We ran HSE03 on the Pb₂HgO₂Cl₂ (110) surface (C2/m) (thickness t = 7.3 Å) and found that its ionization energy is 7.3 eV.
When the Al₃B₂P₄As (010) surface (Cm) (thickness t = 7.1 Å) is calculated with r2SCAN+D3(BJ), the ionization energy is 5.6 eV.